First-principles data

bare Mo(110) versus amorphous Ta2O5 with 4.7 OH per nm², initial uptake of MoCl5 after the inhibitor ethanol (100 Pa; a layer with a one-molecule gap in each cell wherever it stays), precursor at 10 Pa | transition-state theory on optB88-vdW//r²SCAN+rVV10 (no better than guessing on published processes) (remark: r2SCAN+rVV10 missed its lab check on sticking probabilities; first steps on ideal surfaces, not a film's selectivity; one patch of a glass that a learned potential made; the slab has a lower form; this approach missed its lab check on selectivity; uptake on Mo(110) is rough; uptake on Ta2O5 is rough) | log10 of the ratio of the uptake rate on Mo(110) to that on Ta2O5 at 400 °C: 2.9
low-density amorphous InGaZnO4 (4.75 g/cm³), O atom (bonded to 2 Ga and 1 Zn; 2.74 Å from the defect) at an O vacancy holding one H (charge +1; as H on metal; the missing O was bonded to 1 Ga and 2 Zn; nearest metals Ga at 1.8 Å, Zn at 2.1 Å, Zn at 2.8 Å, In at 3.1 Å and Ga at 3.7 Å) | HSE06 on r²SCAN geometries (remark: such values missed their lab check; a learned potential made the glass) | NQCC C_Q for ¹⁷O: 5.60 MHz
slab model of the monoclinic HfO2 (011) surface (P21/c, free-standing, 8 cation layers), NH-for-O exchange at a coverage of 3 per 37 Å² on each surface | HSE06 on r²SCAN+rVV10 geometries (remark: not checked against measurements; sensitive to the arrangement of H) | absolute vacuum-level difference between the two surfaces: 0.01 eV | ionisation potential shift relative to the clean slab (measured from the bulk valence band maximum, averaged over the two faces): -0.82 eV
isolated Sr⁰–Cd⁰ atom pair, pair potential normalized to the Coulomb repulsion of the bare nuclei, lowest electronic state obtained | scalar-relativistic r²SCAN (remark: not checked against measurements) | screening function φ(3.5 Å): -1.25e-05